Calculated properties

Calculations on the gas-phase dissociative ionization e⁻ + AlH2(iPr) → AlH2⁺ + iPr + 2 e⁻ with CCSD(T)//ωB97X-D3(BJ) (remark: not checked against measurements) yield a thermochemical threshold at 0 K of 10.15 eV. With CCSD(T)//ωB97X-D3(BJ), we obtain for the gas-phase ion-pair formation e⁻ + RhMe(CO) → Rh(CO)⁺ + CH3⁻ + e⁻ (remark: not checked against measurements; some of this molecule's thresholds have a large triples correction) a thermochemical threshold at 0 K of 10.21 eV. Calculations on the gas-phase dissociative ionization e⁻ + Hf(EtCp)(NMe2) → Hf(EtCp) + NMe2⁺ + 2 e⁻ with ωB97M-V//ωB97X-D3(BJ) (remark: not checked against measurements; spin-contaminated; a ground state's spin is unsure; the ion is taken intact, though it has a lower isomer) yield a thermochemical threshold at 0 K of 12.69 eV. Calculations on the gas-phase ion-pair formation e⁻ + Ru(cod)(CO) → Ru(CO)⁻ + cod⁺ + e⁻ (cod: 1,5-cyclooctadiene) with r2SCAN-D4//ωB97X-D3(BJ) (remark: not checked against measurements) yield a thermochemical threshold at 0 K of 9.97 eV. Calculations on the gas-phase ion-pair formation e⁻ + AsH2(NEt2) → AsH2⁻ + NEt2⁺ (rearranged) + e⁻ with PBE0-D3(BJ)//ωB97X-D3(BJ) (remark: not checked against measurements) yield a thermochemical threshold at 0 K of 6.11 eV. Calculations on dissociative electron capture by gaseous SiHF2Cl to give SiF2Cl⁻ and atomic hydrogen with PBE0-D3(BJ)//ωB97X-D3(BJ) (remark: not checked against measurements) yield a thermochemical threshold at 0 K of 1.40 eV. With CCSD(T)//ωB97X-D3(BJ), we obtain for the gas-phase dissociative ionization e⁻ + SiS2 → SiS⁺ + S + 2 e⁻ (remark: not checked against measurements) a thermochemical threshold at 0 K of 13.71 eV. With r2SCAN-D4//ωB97X-D3(BJ), we obtain for electron-impact ion-pair formation from gas-phase Re(OH)4 yielding Re(OH)3⁺ and OH⁻ (remark: not checked against measurements; a ground state's spin is unsure) a thermochemical threshold at 0 K of 9.23 eV. With ωB97M-V//ωB97X-D3(BJ), we obtain for the gas-phase DEA pathway from BCl2(NSi2H6) to the fragment anion NSi2H6⁻ and its neutral counterpart BCl2 (remark: not checked against measurements) a thermochemical threshold at 0 K of 2.93 eV. With CCSD(T)//ωB97X-D3(BJ), we obtain for the gas-phase dissociative electron attachment e⁻ + MoBr2(CO) → MoBr(CO) + Br⁻ (remark: not checked against measurements) a thermochemical threshold at 0 K of -0.33 eV. Calculations on the gas-phase dissociative ionization e⁻ + PtOCl2 → PtCl2 + O⁺ + 2 e⁻ with CCSD(T)//ωB97X-D3(BJ) (remark: not checked against measurements; a ground state's spin is unsure) yield a thermochemical threshold at 0 K of 15.99 eV. With PBE0-D3(BJ)//ωB97X-D3(BJ), we obtain for the gas-phase dissociative electron attachment e⁻ + SnH3(NiPr2) → SnH3⁻ + NiPr2 (remark: not checked against measurements) a thermochemical threshold at 0 K of 0.53 eV.